Simulation summary

CsBa2Cr2F11 (I4/mmm) by PBE+U -> position of the strongest infrared absorption line 495 1/cm, band strength A of the most intense infrared absorption 1620 km/mol per formula unit, total integrated infrared absorption intensity per unit volume 12.87 km/mol per Å³, highest Γ-point phonon frequency without LO–TO splitting 569 1/cm